First-principles data

pristine Cu(111) compared to a-HfO2 with a surface OH density of 6.7 per nm², initial uptake of HfCl4 after the inhibitor 2,2,6,6-tetramethyl-3,5-heptanedione (enol) (100 Pa; a layer with a one-molecule gap in each cell wherever it stays), precursor at 10 Pa | transition-state theory on r²SCAN+rVV10 (no better than guessing on published processes) (remark: this method missed its lab check on sticking probabilities; first steps on ideal surfaces, not a film's selectivity; one patch of a glass that a learned potential made; this approach missed its lab check on selectivity; uptake on Cu(111) is rough) | log10(R_Cu(111)/R_HfO2) for uptake at 150 °C 0.0